{"compound": "R-3 In6WO12(12-3-1) on I-42d AgAlS2(110)", "method": "r2SCAN+rVV10", "work of separation [J/m²]": 1.32, "smallest cross-interface atomic separation [Å]": 1.72, "interfacial dipole shift [eV]": -0.735}
{"compound": "cubic LaCd(110) on top of fcc Cu(111), lattice match 2", "method": "r2SCAN+rVV10", "work of separation [J/m²]": 2.52, "smallest cross-interface atomic separation [Å]": 2.58, "Φ(film) − Φ(substrate) [eV]": -1.70}
{"compound": "cubic SrPd2(110) on top of tetragonal CuBSe2(101)", "method": "r2SCAN+rVV10", "remark": "this method failed a lab check: work of separation", "work of separation [J/m²]": 1.69}
{"compound": "tetragonal TiAl(101) on top of hexagonal Co(0001)", "method": "r2SCAN+rVV10", "work of separation [J/m²]": 4.39, "smallest cross-interface atomic separation [Å]": 2.33, "Φ(film) − Φ(substrate) [eV]": -0.646}
{"compound": "Pm-3m Ni3Si(111) on P63/mmc Ru(0001)", "method": "r2SCAN+rVV10", "work of separation [J/m²]": 4.54, "smallest cross-interface atomic separation [Å]": 2.43, "Φ(film) − Φ(substrate) [eV]": 0.160}
{"compound": "orthorhombic SrN6(001) on top of SnSe(010) [Cmcm]", "method": "r2SCAN+rVV10", "work of separation [J/m²]": 0.188, "smallest cross-interface atomic separation [Å]": 3.30, "interfacial dipole shift [eV]": -0.169}
{"compound": "orthorhombic MoO3(100) on top of cubic ScNiSb(100)", "method": "r2SCAN+rVV10", "work of separation [J/m²]": 1.82, "smallest cross-interface atomic separation [Å]": 1.91, "interfacial dipole shift [eV]": 2.85}
{"compound": "D022 NbGa3(001) on top of hexagonal WC(10-11)", "method": "r2SCAN+rVV10", "work of separation [J/m²]": 3.85, "smallest cross-interface atomic separation [Å]": 2.29, "Φ(film) − Φ(substrate) [eV]": 0.222}
{"compound": "rock-salt LiF(100) on top of monoclinic Gd3BiO3(100)", "method": "r2SCAN+rVV10", "work of separation [J/m²]": 0.504, "smallest cross-interface atomic separation [Å]": 1.86, "interfacial dipole shift [eV]": -1.44}
{"compound": "cubic ZrMo2(111) on top of trigonal Nd2O2S(0001)", "method": "r2SCAN+rVV10", "remark": "this method failed a lab check: work of separation", "work of separation [J/m²]": 1.86}
{"compound": "Fm-3m Au(111) on I4/mcm KN3(100), fit 2", "method": "r2SCAN+rVV10", "remark": "this method failed a lab check: work of separation", "work of separation [J/m²]": 0.451}
{"compound": "cubic PtP2(110) on top of perovskite SrBiO3(010)", "method": "r2SCAN+rVV10", "work of separation [J/m²]": 2.43, "smallest cross-interface atomic separation [Å]": 1.53, "interfacial dipole shift [eV]": 0.665}
{"compound": "P63/mmc VP(10-10) on Fm-3m ZrN(100)", "method": "r2SCAN+rVV10", "work of separation [J/m²]": 1.95, "smallest cross-interface atomic separation [Å]": 2.69, "Φ(film) − Φ(substrate) [eV]": 2.68}
{"compound": "orthorhombic FeSe2(001) on top of rhombohedral Al2O3(0001), lattice match 2", "method": "r2SCAN+rVV10", "work of separation [J/m²]": 0.606, "smallest cross-interface atomic separation [Å]": 2.49, "interfacial dipole shift [eV]": 0.339}
{"compound": "P42/mnm V8N(100) on P42/mnm MgH2(100)", "method": "r2SCAN+rVV10", "remark": "this method failed a lab check: work of separation", "work of separation [J/m²]": 2.83}
{"compound": "F-43m BeSe(110) on Fm-3m CaS(100)", "method": "r2SCAN+rVV10", "work of separation [J/m²]": 0.296, "smallest cross-interface atomic separation [Å]": 2.12, "interfacial dipole shift [eV]": 1.07}